ordered Sn₀.₁₂₅Si₀.₈₇₅C in P3m1, +2.4% biaxial strain in the (0001) plane, other dimensions held by HSEsol → calculated band gap 1.86 eV